With GGA-PBEsol, we obtain for SrCu2O2 in I41/amd a static dielectric constant of 14.

With r2SCAN+D3(BJ)-ATM, we obtain for rubidium tetrathioarsenate in I-43m a static dielectric constant of 7.

Calculations on 4H-GeC in P63mc (-4.5% uniaxial strain along [0001]) with r2SCAN+D3(BJ)-ATM yield a static dielectric constant of 10.

With GGA-PBEsol, we obtain for cubic sodium selenoantimonate (at p = 6 GPa) (remark: doubtful) a static dielectric constant of 13.

Experimentally, unstrained CaMgC2O6 (dolomite, R-3) has a static permittivity of 8. Calculations on dolomite CaMgC2O6 in R-3 (-0.8% uniaxial deformation along [11-20]) with r²SCAN yield a static dielectric constant of 7.

Calculations on InAl4P4N in Imm2 with GGA-PBEsol (remark: doubtful) yield a static dielectric constant of 12.

With GGA-PBEsol, we obtain for K3InH2F4 in C2/m a static dielectric constant of 7.

With GGA-PBEsol, we obtain for C4H12I4N2 in P-1 (at 8 GPa) a static dielectric constant of 10.

Calculations on RbNbP2O8 in C2/m with GGA-PBEsol yield a static dielectric constant of 11.

Calculations on C6H28N6S6Si2 in P-1 with GGA-PBEsol yield a static dielectric constant of 6.

Calculations on GaBN2 in P3m1 (-1% isotropic strain within the (0001) plane) with GGA-PBEsol yield a static dielectric constant of 10.

Calculations on UCd2O5 in C2/c (+1% isotropic strain within the (001) plane) with GGA-PBEsol yield a static dielectric constant of 15.

Calculations on CaCdAs in C2/m with GGA-PBEsol yield a static dielectric constant of 20.

Calculations on Rb2HgSnSe4 in I-42m with GGA-PBEsol yield a static dielectric constant of 11.

Calculations on TlHBr2 in I4/mcm with GGA-PBEsol yield a static dielectric constant of 20.

Calculations on CsHSe in P21/m with PBEsol+D4 yield a static dielectric constant of 6.